Q: What does DFT-PBE give for a (100) slab of D022 tantalum trialuminide (7.7 Å film)?
A: The mean distance to the nearest neighbour is 2.713 Å, the distance between the film's outermost nuclei is 5.885 Å and the shortest distance between two atoms is 2.678 Å.